{"formula": "clean α-Al2O3(0001)", "case": "ligand transfer O* + MoF6 → O-MoF5* + F*, which hands F to a top Al atom (originally bonded to 3 O), A = 1.37 nm² per surface cell", "xc": "r²SCAN+rVV10", "remark": "not checked against measurements", "E_ads before reaction (negative = bound) [eV]": -2.39}
{"formula": "α-cristobalite SiO2(101) with 4.9 single silanols per nm²", "case": "band of the torsion of OH bonded to Si (one mode per cell) at the reacting site after the step O-HfCl3* + N2H4 → O-HfCl2(NHNH2)* + HCl (earlier: HfCl4 binds at O-H and loses Cl as HCl), 1.6 nm² cell", "xc": "r²SCAN+rVV10", "remark": "not checked against measurements; the product may have lower forms", "surface-normal component of the infrared intensity per cell [km/mol]": 3.5}
{"formula": "reaction Ru(C6H6)(chd)* → Ru(cyclo[CCHCHCHCHCH])(chd)* + H* on Ru(0001) precovered with 2.5 CN per nm²", "case": "1.59 nm² cell, chd: 1,3-cyclohexadiene", "xc": "optB88-vdW//rev-vdW-DF2", "remark": "the same calculation in rev-vdW-DF2 missed its lab check on clean surfaces' barriers", "activation barrier relative to the adsorbed reactant [eV]": 0.76, "E_TS − E(separately adsorbed products) [eV]": 3.49}
{"formula": "reduced-density amorphous InGaZnO4 (ρ = 5.24 g cm⁻³)", "case": "15 O atoms (those within 4 Å of the defect) at an O vacancy holding one H (charge -1; as H on metal; the missing O was bonded to 1 In, 2 Ga and 1 Zn; nearest metals Zn at 1.6 Å, In at 2.0 Å, Ga at 2.3 Å, In at 3.2 Å and Ga at 3.4 Å)", "xc": "DFT (r2SCAN)", "remark": "not checked against measurements; a learned potential made the glass; it may ionize in a larger cell; metals trap two of the electrons, and in HSE06 such forms are almost never as stable as charge +1; without the cell's charged background, about 0.2 eV higher per unit of positive charge", "average initial-state O 1s core-level binding energy shift relative to the same atoms in the defect-free structure [eV]": -0.11}
{"formula": "surface reaction CH3C(CH2)CH3(ads) → CH3C(CH)CH3(ads) + H(ads) on the Mo/N-terminated (001) plane of β-Mo2N", "xc": "harmonic transition-state theory on rev-vdW-DF2", "remark": "this method missed its lab check on barriers", "200 °C forward rate constant, log10(k/s⁻¹)": 8.4, "300 °C forward rate constant, log10(k/s⁻¹)": 9.1, "400 °C forward rate constant, log10(k/s⁻¹)": 9.6, "log₁₀(k_−1/s⁻¹), reverse step, per site with θ = 1 for each reacting adsorbate, T = 300 °C": 7.3, "reactive sticking coefficient at 300 °C (log10)": 0.0}
{"formula": "monoclinic hafnia", "case": "K-on-Hf substitution (K_Hf), best-case growth conditions for incorporation, μ_K = -2.19 eV and μ_Hf = -9.21 eV with the elemental standard states as zero", "xc": "r²SCAN with HSE06 band edges", "remark": "not checked against measurements", "energy of formation for net charge -1 with the electron chemical potential at the VBM [eV]": 7.51, "energy of formation for net charge -3 with the electron chemical potential at the VBM [eV]": 10.50, "formation energy ΔE_f with the Fermi level at the center of the bandgap [eV]": 1.98}
{"formula": "Mg-doped wurtzite ZnO with Mg on 16.7% of cation sites", "case": "(0001) epitaxial film, biaxial strain of +3%, alloy modelled by one Zn40Mg8O48 SQS, spatially uniform P reversal passing through hexagonal BN-like layers", "xc": "DFT (r2SCAN)", "remark": "the same calculation in r2SCAN+rVV10 missed its lab check; real films switch at far lower fields", "intrinsic coercive field for forward switching, from the steepest slope of the energy path [MV/cm]": 12.6, "intrinsic switching field from the maximum slope of the energy path, backward [MV/cm]": 12.7}
{"formula": "halite-type Al0.67Sc0.33N with lutetium replacing 4.17% of the host cations", "case": "unstressed, disorder represented by a single Al30Sc16Lu2N48 quasirandom cell", "xc": "r²SCAN+rVV10", "average QTAIM atomic charge of Al [e]": 2.52, "average QTAIM atomic charge of Sc [e]": 1.89, "average QTAIM atomic charge of Lu [e]": 1.94, "average QTAIM atomic charge of N [e]": -2.29}
{"formula": "beta-silicon nitride", "case": "pair made of a P-on-Si substitution and an O-on-N substitution (P_Si–O_N), defect charge -1, S = 1/2, N position (3 × Si, d_avg = 1.73 Å), ~C1 point symmetry", "xc": "r²SCAN on HSE06 geometries", "remark": "this charge is never the stable one", "summed spin population Σρ(N) [electrons]": 0.32, "summed spin population Σρ(O) [electrons]": 0.00, "summed spin population Σρ(P) [electrons]": 0.57, "summed spin population Σρ(Si) [electrons]": 0.11}
{"formula": "sinoite (disilicon dinitride oxide)", "case": "pair made of interstitial H and antisite N on the O sublattice (H_i–N_O), charge -1, spin 1/2, about Cs symmetry, nucleus: Si with 1 O at 1.63 Å and 3 N at 1.71 to 1.73 Å, 3.02 Å from the atom with the most spin, mean of 2 alike", "xc": "PBEsol on HSE06 geometries", "remark": "this charge is never the stable one; the isotropic part lacks core polarization", "²⁹Si isotropic hf coupling (A_xx + A_yy + A_zz)/3 [MHz]": -60.2, "anisotropic ²⁹Si hyperfine constant b (A∥ = a + 2b) [MHz]": -2.23}
{"formula": "zinc-blende GeSi", "sg": "F-43m", "case": "Ga on Si's site, ordered model, charge -1", "xc": "HSE06 (partly with r²SCAN force constants) + T-matrix", "remark": "not checked against measurements; the real, disordered material conducts heat much less well", "phonon frequency at the scattering resonance [THz]": 2.4}
{"formula": "Si(100)-(2×1) with one OH and one H on each dimer (OH all on the same side of the row) and adsorbed CF2", "case": "intact molecule, surface coverage 0.85 nm^-2", "xc": "rev-vdW-DF2//r²SCAN+rVV10", "remark": "not checked against measurements; at best metastable, as a reacted form is lower in r2SCAN+rVV10", "energy of adsorption, negative when adsorption is favorable [eV]": -0.41}